* L12 VCo<sub>3</sub>, Nb-on-Co substitution (Nb<sub>Co</sub>), substituted fraction x = 1/24: r²SCAN average DOS within approximately ±0.4 eV of the Fermi level 0.873 states/eV per atom